DFT results

At the DFT-PBEsol level, Ni2Pt7 (#162) (under 7.5 GPa) shows a total magnetic moment per atom of 0.3 μ_B/atom.